MoSi2 in I4/mmm, free-standing 0.58 nm diameter [110] nanowire, 9 atoms per repeat, as Mo3Si6 | r²SCAN (remark: partly reconstructed from the ideal cut) | Fermi-level density of states D(EF) after broadening (EF lying in the energy gap) 0.0111 states/(eV atom)
Y(EtCp)3 adsorbed on hydroxylated α-Al2O3(0001), with 15.3 bridging OH per nm², undissociated, 0.73 molecules/nm² | ωB97M-V//r²SCAN+rVV10 (remark: not checked against measurements) | ΔE_ads (negative means binding) -1.23 eV